[DFT-HSE06] orthorhombic SrBi2Ta2O9 (Cmc2_1), Mn at an interstitial site (remark: a lower state may be missing; this method missed its lab check on levels): zero-phonon line for electron capture in charge state +4 = 2.37 eV, reorganization energy for electron capture by the q = +4 defect = 1.24 eV, mean energy of the phonons coupled to electron capture by a center of charge +4 = 83 meV, classical activation energy for non-radiative electron capture by a centre of charge +4 = 0.26 eV, vertical emission energy for radiative electron capture by the +4 state = 1.13 eV, free-to-bound emission linewidth at room temperature (electron capture in charge state +4) = 0.79 eV
[ωB97M-V/SMD//B3LYP-D4 with no outer waters] [Fe(C2H3O2)(OH)(H2O)4] dissolved in water, octahedral, quintet, ligand bound by 1 carboxyl O; ligand, in any protonation state: acetate: IAO charge on Fe = 1.39 e, IAO-based charge of coordinated acetate = -0.77 e, IAO charge on the hydroxide ligand = -0.79 e, mean IAO fragment charge per aquo ligand = 0.04 e, highest IAO charge on any H atom = 0.426 e, Fe spin population = 3.77
[DFT-r2SCAN] W (Pm-3n), interstitial I (I_i) diffusion, highest-energy transition state of 3D migration, I neighboring 10 W, host W off-site: minimum I-W distance = 2.31 angstrom, I–vacancy distance (vacancy on the nearest ideal W site) = 1.19 angstrom, I hop length = 1.62 angstrom
[RPBE on rescaled r2SCAN geometries] excess sulfur atom in a-Ti35Al15N50, mean over sampled cells, zero-point vibrations neglected (remark: not checked against measurements; a site's energy may be too low, if the glass itself settled; a most stable site has a host atom moved to another place, and a lower one may have been missed; the glass itself settled at a site, which makes this unsure; a learned potential made the glass): solution energy per atom at the most stable site relative to triplet S2 gas = -2.08 eV
[DD-PBE0 on HSE06 geometries] monoclinic HfO2 (P2_1/c), substitutional Zr impurity at the Hf site complexed with a substitutional Y impurity at the Hf site, charge +1, spin 1, about C1 symmetry, nucleus: Hf with 7 O at 2.06 to 2.18 Å, 2.17 Å from the atom with the most spin: Voronoi spin population of the atom = -0.014 electrons
[DFT-PBEsol] 4H-SiC (P63mc), Er on Si's site, 4H polytype, quasi-cubic (k) Si site, charge +1, 2 unpaired electrons (remark: rough, as its electronic state depends on the k-points; sensitive to a small gap between the defect's levels): on-site IFC of Er (softest axis) = 14.5 eV/Å², middle eigenvalue of the on-site force-constant matrix of Er = 17.2 eV/Å², largest eigenvalue of the on-site force-constant matrix of Er = 19.5 eV/Å²
[HISS] substitutional Mg on an Hf site near the amorphous HfO2/amorphous SiO2 interface, a-SiO2 side, 0.2 Å from interface 2, site with 7 O nearest neighbors (remark: one site in one model; includes a wider rearrangement of the stack; involves a charge at which the stack's own anions bond to each other; not converged with the cell's size; the same calculation in HSE06 missed its lab check): (0/-2) charge transition level above the VBM of amorphous HfO2 = 1.95 eV
[harmonic transition-state theory on RPBE//rev-vdW-DF2] the reaction Ir(CH2CHCH2)3* → Ir(CH2CHCH2)2* + CH2CHCH2* on Ir(111) precovered with 3.1 CH2CHCH2 per nm², 1.61 nm² cell (remark: may be too fast, as any rise to the separated fragments isn't counted; the reactant is unbound in this method, so this means little): log₁₀ of the forward rate constant k_f (s⁻¹) at 200 °C = 9.6, log₁₀ of the forward rate constant k_f (s⁻¹) at 300 °C = 10.3, log₁₀ of the forward rate constant k_f (s⁻¹) at 400 °C = 10.8
[B3LYP-D4/C-PCM] aqueous cleavage of the Si-O bond of Si(OH)2-O in the ring Si(OH)2O(SiH2O) (a cluster model of strained SiO2) by two HF, 3 extra explicit H2O, [preassociated etchant] = 1 M, associative mechanism (remark: this method missed its lab check): free energy rise between the two structures that determine the ωB97M-V barrier (25 °C) = 33.2 kJ/mol
[DFT-r2SCAN] amorphous gallium zinc oxide with an atomic Ga:Zn ratio of 1:1, Ga atom (bonded to 4 O; 3.71 Å from the defect) at an O vacancy holding one H (charge -1; as H on metal; the missing O was bonded to 2 Ga and 1 Zn; nearest metals Ga at 1.2 Å, Ga at 1.8 Å, Zn at 2.1 Å, Ga at 3.4 Å and Ga at 3.7 Å) (remark: not checked against measurements; a learned potential made the glass; metals trap two of the electrons; without the cell's charged background, about 0.2 eV higher per unit of positive charge; with the core hole its sign may differ): initial-state Ga 1s core-level binding energy shift relative to the Ga average in the defect-free film = 0.27 eV, initial-state chemical shift of the Ga 1s XPS binding energy from the same atom's defect-free value = 0.17 eV
[ωB97M-V/SMD//B3LYP-D4] intermediate in the aqueous oxidation of the Si-Si bond of SiF3-SiH2CH3 (a cluster model of carbon-doped silicon) by HO2⁻, 3 further explicit waters, etchant at 1 mol/L, multistep oxidation; at this point: adduct: Si-Si WBO (bond to leaving group) = 0.85, IAO-derived charge of the silicon center = 1.63 e, intrinsic atomic orbital (IAO) charge of the departing silicon = 0.52 e, Wiberg bond order of the new Si–O bond = 0.55
[r2SCAN+rVV10] non-crystalline MgSiO3, reaction Si-O + H2 → Si-H + H-O of one molecule with one Si-O bond, reacting bond Si–O, d = 1.56 Å, one site picked for a low TS, attacked Si: 4 O neighbours, leaving O: 1 Si, 1 Mg neighbours at 144° to the bond, initial state with the molecule next to it (remark: a learned potential made the glass): Si(attacked)–O(leaving) distance = 1.56 angstrom, Si···H separation of the attacked centre and the guest molecule's attacking atom = 3.70 angstrom, distance d(H–H) between the molecule's attacking atom and the atom being transferred = 0.75 angstrom, d(O_leaving–H_transferred) = 2.79 angstrom